Calculated properties

Q: What does r2SCAN+rVV10 give for a gain peak (mostly the antisymmetric C-H stretch of CH3 bonded to Si) in the infrared difference spectrum (after less before, reacting groups only, field normal to the surface, 20 cm-1 line width) of the step Si-H* + SiMe3Cl → Si-SiMe3* + HCl on dimerized Si(100) slab (2×1 reconstruction, one terminal H per dimer atom) (slab model with a cell area of 1.2 nm²) (remark: the product may have lower forms)?
A: The harmonic vibrational frequency is 3090 cm⁻¹.